compound & symmetry & system & method & remark & result \\
\hline
CsPrS$_{2}$ & P6$_{3}$/mmc, hexagonal & temperature: 300, carriers: electrons, doping: 19 & DFT (r2SCAN) & 4f levels left out & ratio of the best axis's peak power factor with electrons at 300 K by AMSET to the worst axis's at that doping 1.3; peak figure of merit with electrons at 300 K for an assumed lattice 0.39; electrons' deformation potential 3.6 eV; electronic permittivity, as AMSET was given it 4.6; static permittivity, as AMSET was given it 12.6 \\
K2CuVTe4 & Fddd & temperature: 300, carriers: electrons, doping: 19 & DFT (r2SCAN) & - & ratio of the best axis's peak power factor with electrons at 300 K by AMSET to the worst axis's at that doping 124.3; peak figure of merit with electrons at 300 K for an assumed lattice 0.39; electrons' deformation potential 0.2 eV; electronic permittivity, as AMSET was given it 9.6 \\